Relaxed structures from a DFT study of interstitial O near the interface of HfO2/SiO2 on Si(110)

They can include metastable forms and reference structures, such as a clean host or a free molecule. Learned potentials proposed many of the starting structures, and made any amorphous part.

A periodic cell (H4Hf34O131Si122, charge -2), relaxed in r2SCAN:
291
Lattice="10.8885 0 0 0 11.549 0 -0.6497 0.8591 35.8661" pbc="T T T"
Si 2.37 5.836 0.161
Si 6.665 7.957 0.245
Si 2.528 9.847 0.216
Si 6.731 3.952 0.345
Si 7.977 5.987 0.28
Si 1.143 7.893 0.275
Si 7.854 10.02 0.32
Si 2.575 2.117 0.42
Si 1.216 0.207 0.539
Si 6.457 0.373 0.483
Si 8.073 2.033 0.486
Si 1.085 3.912 0.523
Si 3.895 5.947 2.072
Si 5.271 7.895 2.172
Si 3.848 9.786 2.21
Si 9.302 9.843 2.245
Si 3.903 2.163 2.346
Si 5.325 4.052 2.268
Si 9.316 5.967 2.26
Si 10.701 7.908 2.255
Si 5.15 0.19 2.371
Si 10.755 0.155 2.439
Si 9.416 2.079 2.388
Si 10.673 4.037 2.429
Si 2.566 5.974 4.101
Si 6.595 7.881 4.142
Si 6.615 0.172 4.213
Si 2.52 2.145 4.244
Si 7.966 2.103 4.232
Si 6.641 4.058 4.213
Si 7.989 5.983 4.195
Si 1.162 7.881 4.187
Si 2.544 9.783 4.189
Si 7.974 9.797 4.191
Si 1.223 0.173 4.298
Si 1.182 4.075 4.29
Si 5.263 0.188 6.128
Si 3.915 2.125 6.133
Si 5.268 4.052 6.121
Si 3.893 5.969 6.079
Si 9.339 5.978 6.126
Si 5.263 7.881 6.08
Si 10.722 7.884 6.133
Si 3.916 9.802 6.113
Si 9.338 9.8 6.128
Si 10.702 0.183 6.152
Si 9.345 2.118 6.158
Si 10.703 4.056 6.205
Si 6.62 4.044 8.049
Si 7.972 5.976 8.032
Si 1.212 7.895 8.046
Si 6.592 7.881 8.012
Si 1.21 11.734 8.02
Si 6.614 0.196 8.052
Si 2.561 2.122 8.056
Si 7.984 2.123 8.089
Si 1.194 4.041 8.123
Si 2.565 5.956 8.055
Si 2.571 9.815 8.055
Si 7.959 9.801 8.051
Si 9.401 5.989 9.894
Si 5.235 7.88 9.937
Si 10.682 11.722 9.858
Si 3.881 2.131 10.007
Si 9.389 2.118 10
Si 5.3 4.022 9.997
Si 3.905 5.924 10.02
Si -0.152 7.913 9.955
Si 3.897 9.822 10.022
Si 9.334 9.811 9.966
Si 5.259 11.747 9.974
Si -0.173 4.066 10.055
Si 1.105 11.728 11.742
Si 2.349 2.165 11.829
Si 6.848 4.016 11.799
Si 8.085 5.991 11.792
Si 6.696 7.869 11.757
Si 1.235 7.862 11.859
Si 8.027 9.817 11.938
Si 6.663 11.767 11.854
Si 8.107 2.053 11.975
Si 2.539 5.937 11.978
Si 2.508 9.841 11.96
Si 1.014 4.069 12.114
Si 5.356 4.094 13.516
Si 5.138 0.441 13.599
Si 3.812 2.341 13.575
Si 5.384 8.004 13.658
Si 4.098 9.92 13.726
Si -0.131 11.717 13.704
Si 4.062 6.006 13.797
Si 9.278 6.003 13.799
Si -0.065 7.783 13.779
Si 9.5 9.687 13.837
Si 9.218 1.898 14.115
Si 10.435 3.992 14.145
O 1.242 11.868 14.653
H 5.832 0.708 14.86
H 8.275 6.223 14.877
O 6.39 8.344 14.901
O 3.259 2.783 15.092
O 5.611 3.935 15.177
O 0.868 7.807 15.159
O 3.496 5.466 15.277
O 8.781 9.309 15.272
O 3.885 9.689 15.345
O 8.236 1.486 15.386
O 0.261 4.229 15.627
Si 4.087 4.015 15.846
Si 7.29 9.225 15.92
O 6.874 10.792 16.041
Si 1.272 11.542 16.234
O 0.457 10.149 16.354
Si 7.636 0.569 16.629
Si 0.95 8.618 16.558
Si 3.478 9.912 16.881
O 2.732 11.355 16.88
O 0.536 1.159 17.001
Si -0.146 4.502 17.172
O 2.45 8.679 17.159
O 9.383 5.382 17.278
O 7.188 8.485 17.317
O 4.033 3.885 17.418
O 6.537 1.381 17.512
O 8.824 11.63 17.603
O -0.017 8.002 17.654
O 10.405 3.158 17.989
O 1.032 5.267 17.961
O 4.579 9.936 18.052
Si 0.491 1.946 18.4
Si 8.631 5.777 18.644
O 7.048 5.92 18.559
O 1.941 2.344 18.997
Si 6.53 1.799 19.1
O 9.004 7.343 19.104
Hf 6.873 7.959 19.189
Si 10.503 8.002 19.218
O 7.312 3.179 19.266
Hf 3.677 3.699 19.374
Hf 9.166 11.128 19.495
O -0.099 1.028 19.621
Si 1.246 5.52 19.577
O 4.8 7.918 19.616
Si 4.281 9.499 19.621
O 5.026 2.038 19.735
O 2.829 5.548 19.774
O 7.764 9.641 19.825
O 10.424 9.449 19.919
O 7.312 0.635 19.957
O 8.994 5.003 20.014
O 0.596 6.97 19.971
O 2.781 9.81 20.058
O 5.051 4.831 20.416
O 0.56 4.359 20.454
Hf 7.005 4.558 20.668
O 5.306 10.144 20.68
O 6.759 6.752 20.95
Hf 1.605 1.474 21.107
O 3.037 2.958 21.149
Hf 4.535 6.66 21.409
O 9.079 11.28 21.517
Hf 6.965 10.798 21.613
O 3.21 12.03 21.705
Hf 10.085 4.791 21.898
O 0.776 11.193 21.902
Hf 4.611 2.067 22.035
O 6.38 3.074 21.996
O 3.13 7.978 21.968
O 9.574 7.399 22.107
Hf 2.528 10.016 22.079
Hf 10.022 9.461 22.273
O 8.024 5.043 22.47
O 7.8 9.207 22.539
O 9.556 3.033 22.681
O 3.429 5.539 22.692
O 5.685 11.96 22.659
Hf 7.729 7.143 22.805
O 1.084 2.072 22.911
O 0.996 8.787 22.896
O 0.598 5.521 22.974
O 5.616 7.359 23.054
Hf 10.13 0.858 23.338
Hf 1.803 6.984 23.387
O 3.862 10.078 23.642
O 8.234 1.142 23.698
O 3.76 2.878 23.726
Hf 7.626 3.028 23.686
O 9.945 10.503 23.888
O 5.973 4.751 24.414
Hf 4.013 4.876 24.479
Hf 4.812 8.524 24.593
O 6.051 1.938 24.738
O 8.381 6.617 24.691
O 3.336 7.004 24.741
Hf 5.085 11.672 24.678
Hf 1.97 2.274 24.797
O 6.334 10.041 24.776
O 0.166 1.238 25.121
O 3.236 0.743 25.313
O 2.14 4.253 25.286
O 0.739 6.851 25.314
O 7.959 3.564 25.603
Hf 7.115 5.496 25.987
O 5.94 7.221 26.001
O 9.291 9.065 26.019
Hf 9.809 7.247 26.07
Hf 7.802 10.302 26.222
O 4.19 9.217 26.331
O 3.972 5.493 26.628
O 8.832 11.91 26.576
Hf 6.462 2.344 26.717
O 5.501 11.889 26.682
Hf 1.851 5.726 26.766
O 1.737 2.015 26.933
Hf -0.112 12.063 27.075
O 8.623 6.102 27.289
Hf 3.395 0.739 27.437
O 4.475 2.535 27.439
O 6.258 4.305 27.358
Hf 4.497 7.593 27.449
O 1.729 10.856 27.41
O 0.215 4.731 27.531
O 2.456 7.528 27.638
O -0.125 7.486 27.922
O 7.126 9.722 27.902
Hf 1.193 9.039 28.277
Hf 4.515 4.401 28.413
O 2.531 4.59 28.445
O -0.389 1.796 28.473
O 7.23 1.911 28.46
O -0.501 10.414 28.505
Hf 1.117 3.082 28.643
Hf 9.843 5.696 28.931
O 5.074 6.239 29.022
O 4.857 8.731 29.03
O 4.197 11.482 29.184
O 2.576 1.884 29.432
Hf 6.005 10.366 29.416
O 8.351 4.636 29.715
O 8.176 11.427 29.745
Si 7.493 1.35 29.91
Si 9.572 10.6 29.896
O 0.255 4.334 30.115
O 1.726 8.988 30.111
O 4.766 3.425 30.317
O 9.109 9.17 30.377
O 6.076 0.882 30.58
Hf 4.069 1.349 30.633
O 9.959 6.794 30.572
Hf 5.441 7.505 30.683
O 8.37 2.299 30.83
O 7.399 7.063 30.921
O -0.371 11.41 30.94
O 6.275 9.403 30.999
Si 8.21 3.895 31.125
Si 8.81 7.777 31.137
O 3.882 8.318 31.613
Si 2.329 8.521 31.553
O 0.381 2.333 31.68
Si 0.084 3.928 31.682
Si 5.226 4.233 31.702
O 4.832 5.752 31.738
O 6.822 4.055 31.928
O 1.596 7.137 31.976
O 9.45 4.231 32.143
Si -0.193 0.896 32.156
O 3.341 11.902 32.194
O 1.161 4.655 32.657
O 8.996 8.198 32.708
O 1.907 9.631 32.658
O 4.462 3.177 32.767
O 9.284 1.038 32.938
Si 2.308 11.106 33.147
Si 1.26 6.185 33.197
O 0.904 11.908 33.209
O -0.2 6.512 33.806
Si 9.55 7.608 34.065
Si 4.343 3.083 34.385
Si 8.919 1.124 34.487
O 2.28 6.394 34.478
O 2.79 10.95 34.719
O 8.081 2.468 34.879
O 2.798 3.063 34.881
O 8.371 6.861 34.89
H 5.109 8.78 34.926
O 8.135 11.304 34.89
O 5.021 1.711 34.957
O 5.076 4.424 34.956
O 10.208 8.796 34.973
O -0.596 1.262 35.291
H -0.538 4.558 35.284

A periodic cell (H4Hf34O131Si122), relaxed in r2SCAN:
291
Lattice="10.8885 0 0 0 11.549 0 -0.6497 0.8591 35.8661" pbc="T T T"
Si 2.441 5.881 0.179
Si 6.8 3.973 0.344
Si 8.058 6.008 0.304
Si 6.749 7.985 0.256
Si 2.594 9.89 0.256
Si 7.935 10.054 0.325
Si 1.226 7.944 0.36
Si 1.271 0.25 0.545
Si 6.524 0.402 0.485
Si 8.147 2.055 0.485
Si 2.612 2.169 0.468
Si 1.133 3.975 0.533
Si 3.964 5.981 2.086
Si 5.343 7.925 2.183
Si 3.93 9.822 2.228
Si 5.392 4.083 2.273
Si 9.368 5.999 2.296
Si 10.754 7.938 2.308
Si 9.352 9.873 2.267
Si 5.222 0.231 2.382
Si 10.793 0.189 2.433
Si 9.46 2.116 2.404
Si 3.963 2.2 2.373
Si 10.721 4.073 2.443
Si 2.621 6.002 4.117
Si 6.668 0.206 4.238
Si 6.69 4.088 4.232
Si 8.035 6.014 4.226
Si 1.222 7.911 4.226
Si 6.647 7.912 4.167
Si 2.601 9.815 4.201
Si 8.022 9.828 4.213
Si 1.272 0.203 4.294
Si 8.017 2.136 4.254
Si 2.573 2.174 4.265
Si 1.235 4.104 4.304
Si 5.307 0.217 6.149
Si 5.312 4.079 6.14
Si 3.94 5.995 6.099
Si 5.305 7.91 6.101
Si 3.961 9.833 6.135
Si 9.386 9.829 6.149
Si 10.751 0.21 6.158
Si 9.395 2.146 6.179
Si 3.958 2.153 6.159
Si 10.751 4.084 6.221
Si 9.388 6.006 6.153
Si 10.769 7.912 6.165
Si 1.249 0.209 8.035
Si 6.632 7.907 8.037
Si 6.656 0.221 8.073
Si 2.598 2.146 8.079
Si 8.026 2.146 8.109
Si 1.234 4.066 8.146
Si 6.662 4.068 8.07
Si 2.604 5.98 8.073
Si 8.013 6.002 8.056
Si 1.254 7.92 8.079
Si 2.61 9.84 8.077
Si 7.999 9.826 8.071
Si 9.434 6.015 9.923
Si -0.171 11.743 9.875
Si 9.426 2.138 10.022
Si 3.915 2.152 10.03
Si 5.332 4.042 10.016
Si 3.939 5.946 10.04
Si -0.116 7.937 9.986
Si 5.269 7.902 9.962
Si 3.933 9.843 10.047
Si 9.369 9.832 9.988
Si 5.294 11.769 9.993
Si -0.143 4.089 10.077
Si 6.876 4.034 11.823
Si 8.107 6.012 11.817
Si 6.717 7.892 11.796
Si 1.138 11.744 11.763
Si 2.378 2.183 11.851
Si 1.264 7.888 11.896
Si 6.693 11.786 11.874
Si 8.136 2.071 11.996
Si 2.56 5.956 11.992
Si 8.052 9.834 11.958
Si 2.547 9.863 11.992
Si 1.043 4.085 12.136
Si 5.382 4.112 13.539
Si 5.172 0.464 13.625
Si 3.838 2.357 13.597
Si 5.394 8.017 13.696
Si -0.112 11.712 13.718
Si 4.078 6.021 13.806
Si 9.3 6.007 13.823
Si -0.05 7.79 13.81
Si 4.124 9.947 13.777
Si 9.507 9.691 13.864
Si 9.245 1.901 14.134
Si 10.459 3.999 14.168
O 1.261 11.833 14.684
H 5.873 0.771 14.874
H 8.307 6.227 14.913
O 6.374 8.313 14.982
O 3.279 2.794 15.123
O 5.629 3.963 15.211
O 0.865 7.803 15.211
O 3.502 5.49 15.292
O 8.767 9.335 15.305
O 8.254 1.481 15.415
O 3.885 9.745 15.406
O 0.27 4.241 15.672
Si 4.097 4.043 15.844
Si 7.282 9.23 15.949
O 6.838 10.791 16.086
Si 1.25 11.53 16.262
O 0.432 10.142 16.418
Si 7.607 0.578 16.626
Si 0.945 8.616 16.599
Si 3.459 9.934 16.933
O 0.47 1.151 16.992
O 2.687 11.364 16.973
Si -0.138 4.505 17.205
O 2.443 8.688 17.212
O 9.398 5.397 17.349
O 4.03 3.933 17.432
O 7.195 8.519 17.381
O 6.522 1.405 17.528
O 8.767 11.623 17.645
O -0.023 8 17.709
O 10.382 3.166 18.03
O 1.05 5.244 18.025
O 4.548 9.955 18.133
Si 0.439 1.923 18.389
O 7.039 5.883 18.637
Si 8.63 5.757 18.706
O 1.902 2.309 18.989
Si 6.495 1.79 19.114
O 8.974 7.33 19.164
Hf 6.841 7.932 19.203
Hf 3.623 3.721 19.341
Si 10.475 7.993 19.256
O 7.297 3.15 19.351
Hf 9.088 11.108 19.505
O -0.145 1.004 19.629
Si 1.228 5.534 19.633
O 4.978 2.056 19.735
O 4.761 7.91 19.668
Si 4.232 9.492 19.68
O 2.816 5.582 19.862
O 7.698 9.602 19.946
O 7.227 0.595 19.985
O 0.562 6.97 20.03
O 10.367 9.436 19.981
O 8.983 4.981 20.085
O 2.723 9.798 20.116
O 0.556 4.347 20.494
O 5.001 4.776 20.488
Hf 6.978 4.55 20.721
O 5.221 10.111 20.798
Hf 1.579 1.466 21.046
O 6.686 6.719 21.016
O 2.958 2.965 21.122
Hf 4.457 6.631 21.41
O 9.02 11.279 21.536
Hf 6.9 10.777 21.67
O 3.142 12.032 21.765
Hf 10.063 4.648 21.933
Hf 4.556 2.11 21.95
O 3.058 7.956 22.021
O 0.695 11.205 21.972
O 6.354 3.062 22.056
O 9.504 7.441 22.098
Hf 2.443 9.996 22.119
Hf 9.965 9.425 22.253
O 8.041 5.02 22.517
O 5.603 12.032 22.622
O 9.394 2.876 22.707
O 7.793 9.225 22.691
O 0.966 2.177 22.787
O 3.369 5.566 22.791
Hf 7.707 7.102 22.84
O 0.915 8.771 22.941
O 0.484 5.544 22.997
O 5.576 7.378 23.095
Hf 10.098 0.88 23.193
Hf 1.746 6.973 23.46
O 3.733 2.863 23.715
O 3.71 10.02 23.738
O 8.147 0.919 23.785
Hf 7.524 2.882 23.757
O 9.822 10.522 23.903
O 5.949 4.623 24.443
Hf 3.986 4.806 24.517
Hf 4.86 11.69 24.545
Hf 4.824 8.497 24.586
O 6.195 10.14 24.571
Hf 1.838 2.305 24.71
O 6.031 1.83 24.846
O 8.298 6.613 24.757
O 3.286 7.112 24.847
O 0.111 1.204 24.981
O 3.022 0.768 25.225
O 2.029 4.279 25.232
Hf 8.191 10.531 25.317
O 0.629 6.796 25.372
O 7.926 3.462 25.656
O 9.512 9.121 25.885
Hf 7.093 5.389 26.03
O 5.826 7.056 25.968
Hf 9.729 7.277 26.147
O 8.813 12.032 26.395
O 4.44 9.223 26.534
O 3.873 5.364 26.614
O 5.111 11.766 26.589
Hf 6.456 2.239 26.778
Hf 1.699 5.646 26.781
O 1.541 2.072 26.861
O 7.289 9.916 27.023
Hf -0.186 12.094 26.999
O 4.407 2.503 27.228
O 8.513 6.067 27.333
Hf 3.153 0.787 27.392
Hf 4.383 7.338 27.387
O 1.673 10.823 27.353
O 6.247 4.166 27.461
O 0.062 4.766 27.629
O 2.355 7.511 27.574
Hf 5.648 10.241 27.874
O -0.264 7.513 28.041
Hf 1.094 9.027 28.298
O 10.362 1.805 28.406
Hf 4.361 4.149 28.392
O 2.417 4.523 28.43
O 10.336 10.481 28.414
O 6.816 1.223 28.456
Hf 0.959 3.071 28.693
O 4.846 6.049 28.945
O 5.253 8.52 28.851
O 4.185 11.423 28.997
Hf 9.625 5.737 29.063
O 2.556 1.853 29.259
O 7.594 7.149 29.519
O 8.279 4.495 29.81
Si 9.643 10.662 29.867
O 8.081 11.066 29.896
Si 7.299 0.95 29.977
O 1.892 8.947 30.051
O 0.175 4.294 30.178
O 4.716 3.268 30.289
Hf 5.57 7.174 30.429
Hf 4.06 1.14 30.549
O 9.791 9.192 30.493
O 8.331 2.036 30.554
O -0.337 11.653 30.748
O 9.92 6.662 30.839
O 5.981 0.813 30.89
O 7.535 7.789 30.887
Si 8.21 3.554 31.107
Si 9.156 7.973 31.289
O 4.17 8.251 31.289
Si 2.586 8.427 31.441
O 5.172 5.581 31.587
Si 5.289 3.994 31.68
O 0.572 2.309 31.791
Si 0.092 3.868 31.753
O 6.837 3.644 31.945
O 1.922 7.01 31.884
Si -0.132 0.883 32.135
O 3.288 11.832 32.129
O 9.414 3.911 32.155
O 2.25 9.445 32.646
O 1.095 4.696 32.708
O 4.397 3.196 32.798
O 8.981 8.38 32.833
O 9.336 1.057 32.897
Si 2.347 10.978 33.128
O 0.855 11.592 33.083
Si 1.351 6.235 33.169
O -0.097 6.749 33.652
Si 9.631 7.725 34.154
Si 4.37 3.111 34.425
Si 9.024 1.148 34.476
O 2.327 6.436 34.474
O 2.796 10.944 34.7
O 8.204 2.49 34.896
O 2.833 3.109 34.924
O 5.143 4.451 34.944
O 8.5 6.879 34.928
H 5.193 8.8 34.934
O 8.242 11.335 34.902
O 5.061 1.736 34.965
O -0.611 8.894 35.059
O -0.43 1.276 35.176
H -0.456 4.669 35.254

A periodic cell (H4Hf34O131Si122), relaxed in r2SCAN:
291
Lattice="10.8885 0 0 0 11.549 0 -0.6497 0.8591 35.8661" pbc="T T T"
Si 2.396 5.865 0.164
Si 6.692 7.987 0.234
Si 2.57 9.879 0.221
Si 8.031 6.02 0.284
Si 1.169 7.94 0.298
Si 7.865 10.064 0.3
Si 2.582 2.168 0.424
Si 6.756 3.999 0.351
Si 1.238 0.24 0.54
Si 6.456 0.432 0.451
Si 8.1 2.068 0.476
Si 1.077 3.963 0.522
Si 3.912 5.981 2.082
Si 5.302 7.919 2.169
Si 3.875 9.822 2.218
Si 9.311 9.883 2.24
Si 5.352 4.083 2.278
Si 9.329 6.009 2.285
Si 10.723 7.94 2.274
Si 5.172 0.229 2.361
Si 10.777 0.183 2.442
Si 9.425 2.111 2.395
Si 3.911 2.207 2.352
Si 10.686 4.066 2.44
Si 2.585 6.001 4.111
Si 6.607 7.917 4.149
Si 6.622 0.209 4.217
Si 7.983 2.129 4.244
Si 6.653 4.089 4.231
Si 8.003 6.01 4.217
Si 1.178 7.915 4.206
Si 2.566 9.809 4.197
Si 7.989 9.828 4.192
Si 1.236 0.205 4.308
Si 2.539 2.17 4.256
Si 1.198 4.107 4.301
Si 5.276 0.212 6.141
Si 5.283 4.073 6.14
Si 3.904 5.996 6.093
Si 9.351 6.007 6.146
Si 5.276 7.902 6.09
Si 10.734 7.91 6.149
Si 3.924 9.834 6.131
Si 9.345 9.83 6.136
Si 10.715 0.204 6.163
Si 9.357 2.146 6.175
Si 3.922 2.154 6.154
Si 10.718 4.078 6.217
Si 1.212 0.212 8.038
Si 6.601 7.905 8.025
Si 6.622 0.218 8.071
Si 2.566 2.141 8.075
Si 7.998 2.138 8.109
Si 1.197 4.068 8.146
Si 6.629 4.067 8.071
Si 2.573 5.976 8.07
Si 7.988 5.991 8.055
Si 1.217 7.921 8.065
Si 2.579 9.834 8.076
Si 7.971 9.817 8.063
Si 9.405 6.013 9.927
Si 10.686 11.729 9.879
Si 3.885 2.149 10.03
Si 9.388 2.138 10.032
Si 5.303 4.037 10.018
Si 3.904 5.947 10.038
Si -0.138 7.927 9.981
Si 5.244 7.893 9.951
Si 3.901 9.841 10.047
Si 9.334 9.827 9.988
Si 5.267 11.76 9.994
Si -0.164 4.074 10.087
Si 2.352 2.166 11.844
Si 6.843 4.04 11.822
Si 8.091 6.006 11.827
Si 6.694 7.893 11.777
Si 1.103 11.736 11.766
Si 1.234 7.881 11.894
Si 6.659 11.783 11.885
Si 8.105 2.064 12.008
Si 2.539 5.938 12.001
Si 2.525 9.845 11.997
Si 8.04 9.827 11.97
Si 1.013 4.079 12.151
Si 5.358 4.091 13.546
Si 5.144 0.447 13.643
Si 3.799 2.351 13.604
Si 5.392 7.998 13.687
Si -0.126 11.728 13.729
Si 4.043 6.018 13.825
Si 9.274 6.002 13.837
Si -0.062 7.773 13.82
Si 4.097 9.929 13.793
Si 9.504 9.693 13.88
Si 9.204 1.902 14.15
Si 10.442 3.99 14.187
O 1.248 0.355 14.668
H 5.812 0.792 14.903
H 8.276 6.21 14.921
O 6.406 8.327 14.916
O 3.255 2.791 15.118
O 5.602 3.957 15.203
O 0.867 7.773 15.197
O 3.482 5.471 15.295
O 8.78 9.31 15.306
O 8.218 1.476 15.407
O 3.902 9.662 15.404
O 0.276 4.231 15.658
Si 4.077 4.026 15.877
Si 7.285 9.216 15.952
O 6.851 10.782 16.041
Si 1.269 11.537 16.244
O 0.466 10.135 16.308
Si 7.604 0.558 16.648
Si 0.936 8.611 16.585
Si 3.464 9.902 16.937
O 2.726 11.348 16.896
O 0.496 1.12 17.022
Si -0.118 4.495 17.211
O 2.427 8.675 17.204
O 9.414 5.378 17.327
O 7.169 8.473 17.343
O 4.017 3.899 17.445
O 6.5 1.369 17.525
O 8.784 11.618 17.628
O -0.067 8.042 17.673
O 10.417 3.146 18.011
O 1.076 5.256 17.985
O 4.548 9.931 18.123
Si 0.466 1.907 18.422
O 7.051 5.877 18.565
Si 8.632 5.736 18.687
O 1.926 2.289 19.009
Si 6.488 1.772 19.12
O 8.987 7.308 19.147
Hf 6.853 7.905 19.211
Si 10.472 7.998 19.242
O 7.289 3.139 19.303
Hf 3.641 3.689 19.398
Hf 9.08 11.113 19.527
O -0.133 0.996 19.645
Si 1.258 5.542 19.604
O 4.981 2.029 19.743
O 4.784 7.897 19.661
Si 4.245 9.473 19.688
O 2.841 5.566 19.839
O 7.701 9.611 19.849
O 7.23 0.587 19.982
O 0.608 6.991 19.964
O 10.368 9.438 19.964
O 8.988 4.952 20.056
O 2.739 9.779 20.117
O 0.568 4.358 20.447
O 5.029 4.758 20.489
Hf 7.002 4.506 20.724
O 5.242 10.107 20.781
O 6.743 6.673 20.961
Hf 1.593 1.435 21.1
O 2.984 2.938 21.157
Hf 4.5 6.617 21.429
O 9.013 11.28 21.547
Hf 6.907 10.746 21.688
O 3.171 12.001 21.744
Hf 10.107 4.661 21.925
Hf 4.591 2.064 22.012
O 6.391 3.028 22.039
O 3.103 7.949 22.022
O 0.71 11.163 21.996
O 9.586 7.383 22.067
Hf 2.497 9.977 22.148
Hf 10.003 9.4 22.244
O 8.084 4.993 22.517
O 7.815 9.129 22.503
O 9.479 2.869 22.68
O 5.652 12.003 22.663
O 3.422 5.555 22.8
Hf 7.768 7.081 22.805
O 1.03 2.104 22.866
O 0.571 5.516 22.96
O 5.639 7.353 23.027
O 0.956 8.757 22.965
Hf 10.128 0.851 23.286
Hf 1.796 6.961 23.485
O 3.773 2.838 23.731
O 3.816 10.054 23.707
Hf 7.587 2.928 23.767
O 8.248 1.002 23.926
O 9.727 10.443 23.886
O 6.014 4.651 24.398
Hf 4.05 4.772 24.515
Hf 4.937 8.523 24.531
O 6.381 10.124 24.506
O 8.377 6.775 24.742
Hf 5.036 11.666 24.681
O 6.061 1.882 24.818
Hf 1.915 2.229 24.78
O 3.356 7.155 24.837
O 0.205 1.073 25.056
O 2.057 4.22 25.2
O 3.186 0.754 25.321
O 0.645 6.744 25.348
Hf 8.285 10.493 25.532
O 7.999 3.536 25.632
O 5.869 7.06 25.878
Hf 7.167 5.475 26.004
O 9.811 9.276 26.073
Hf 9.816 7.377 26.163
O 4.547 9.262 26.401
O 3.865 5.342 26.565
O 8.886 12.005 26.575
O 5.385 11.824 26.714
Hf 6.487 2.325 26.788
Hf 1.711 5.551 26.758
O 1.62 2.05 26.922
O 7.28 9.684 27.033
Hf -0.076 12.027 27.128
Hf 4.29 7.359 27.214
O 4.451 2.588 27.291
O 8.598 6.14 27.32
O 6.27 4.28 27.357
O 1.789 10.841 27.433
Hf 3.308 0.831 27.47
O 2.285 7.444 27.464
O 0.133 4.636 27.606
O -0.189 7.467 28.042
Hf 5.676 10.084 28.087
Hf 1.189 9.023 28.294
Hf 4.49 4.315 28.423
O 2.505 4.547 28.47
O -0.366 1.721 28.566
O 6.937 1.786 28.591
O -0.433 10.413 28.556
Hf 1.082 3.036 28.764
O 5.109 6.23 28.761
O 4.387 8.612 28.782
Hf 9.797 5.718 28.996
O 4.353 11.512 29.047
O 2.64 1.825 29.336
O 8.242 11.466 29.7
O 8.278 4.69 29.759
O 6.356 9.308 29.782
Si 9.581 10.629 29.916
Si 7.412 1.249 30.023
O 1.773 8.937 30.113
O 0.228 4.37 30.163
O 4.757 3.34 30.278
Hf 5.422 7.551 30.376
O 9.138 9.198 30.419
Hf 4.199 1.205 30.605
O 9.842 6.779 30.679
O 8.379 2.305 30.757
O 6.115 0.976 30.951
O -0.324 11.4 30.967
Si 8.175 3.864 31.132
O 7.277 7.267 31.083
Si 8.76 7.851 31.207
O 4.808 5.745 31.424
O 4.057 8.447 31.509
Si 2.473 8.524 31.527
Si 5.202 4.235 31.62
O 0.429 2.349 31.67
Si 0.059 3.94 31.725
O 6.784 4.047 31.934
O 1.837 7.09 31.962
Si -0.146 0.904 32.152
O 9.415 4.187 32.172
O 3.373 11.864 32.179
O 1.125 4.679 32.704
O 2.009 9.584 32.672
O 4.404 3.314 32.77
O 8.965 8.3 32.775
O 9.331 1.089 32.932
Si 2.347 11.086 33.139
Si 1.33 6.217 33.184
O 0.942 11.89 33.21
O -0.113 6.662 33.755
Si 9.593 7.686 34.082
Si 4.343 3.173 34.37
Si 8.946 1.161 34.471
O 2.321 6.4 34.503
O 2.823 10.959 34.725
O 5.025 1.792 34.939
O 8.128 2.513 34.886
O 2.807 3.138 34.902
O 8.475 6.873 34.941
H 5.127 8.788 34.924
O 8.134 11.354 34.871
O 5.089 4.495 34.977
O 10.226 8.87 35.016
O -0.577 1.256 35.299
H -0.536 4.625 35.271
